DFT results

## free-standing 2H-WSe2 ML with Nb at one W site and an H atom adsorbed beside it
hybrid DFT (HSE06) results
remark: the same atoms are lower as another defect; not checked against measurements
binding energy (positive if they attract) (between neutral defects): 1.57 eV